GGA-PBEsol gives Na2AgRhCl6 (space group R3) (remark: without LO-TO splitting) a highest-frequency Γ mode without LO–TO splitting of 323 cm^-1.